Simulation summary

formula & system & theory & remark & result \\
\hline
reaction Ru(acac)* → Ru* + acac* on Ru(0001) & acac: acetylacetonate & RPBE//rev-vdW-DF2 & this method puts whole depositions too far uphill & ΔE of reaction with adsorbates at infinite separation 0.70 eV \\
bare Mo(110) & reaction MoO2Cl2 → MoO2Cl2* (between the inhibitors) at a full inhibitor layer of butylamine (bound by BuNH2 → C4H10N* + ½ H2; 5.9 per nm²), 1.54 nm² cell & optB88-vdW//r2SCAN+rVV10 & not checked against measurements; the inhibitors move aside, over an unknown barrier & ΔEr for forming the adsorbed products from the non-interacting reactants -2.26 eV \\